Calculations on ZrCl3 [C2/m] with r2SCAN+rVV10 yield a cell volume per atom of 25.5 Å³/atom. With r2SCAN, we obtain for IrCaSb [Pnma] a cell volume per atom of 21.6 Å³/atom. Calculations on CsCo2As2 [I4/mmm] with r2SCAN yield a cell volume per atom of 21.5 Å³/atom. Calculations on CsAsH2 [Amm2] with r2SCAN+rVV10 yield a cell volume per atom of 22.9 Å³/atom.